- LiIr (P-6m2): r2SCAN (remark: metallic, and in good metals electrons carry most of the heat) electronic thermal conductivity LσT at 300 K (Wiedemann–Franz) 73 W/(m·K), B/G 2.39, compressional wave velocity 4.43 km/s, transverse wave speed c$_{T}$ 2.30 km/s, Debye sound velocity v$_{D}$ 2.57 km/s, θ$_{Debye}$ 324 K, κ$_{min}$ 0.90 W/(m·K)
- ZrHg3 (Pm-3m): r2SCAN EFG V$_{zz}$ (Zr) 0.00 ×10²¹ V/m²
- Sr$_{8}$Cr$_{3}$RuO$_{16}$ (I422): r2SCAN Curie point temperature 337 K, T$_{MF}$ 787 K, paramagnetic Curie temperature θ$_{p}$ -543 K, magnon bandwidth 166 meV
- C$_{8}$H$_{20}$N$_{14}$Ni (P-1): r2SCAN+rVV10 incompressibility 22 GPa
- TiVRh6 (P4/mmm): r2SCAN CIE L* 87, CIE 1976 a* coordinate 0.00, CIELAB b* -2, CIE 1976 a,b chroma 2
- LiRa$_{2}$IO$_{6}$ (Fm-3m): r2SCAN V/N 15 Å^3/atom
- Ca$_{2}$Ir$_{4}$GeAs$_{3}$ (P-4m2): r2SCAN G-modulus 52.1 GPa, elastic modulus (E) 140 GPa, Poisson's ratio 0.35, density 10.6 g cm⁻³, bulk modulus B 151 GPa, universal anisotropy factor A$_{U}$ 0.06
- LiFe(AsO$_{4}$)(OH) (P-1): r2SCAN+U elastic constant C$_{45}$ 2.5 GPa, elastic constant C$_{46}$ -6.1 GPa, elastic constant C$_{56}$ -1.5 GPa